LiCd2Ti6C3 in Cm by AM05 (remark: doubtful: it includes the strain energy of another functional's geometry) -> energy of mixing from LiTi2C and CdTi2C in the R3m structure -21.16 meV/atom
Li2CdTi6C3 in Cm by AM05 (remark: doubtful: it includes the strain energy of another functional's geometry) -> energy of mixing from LiTi2C and CdTi2C in the R3m structure -23.89 meV/atom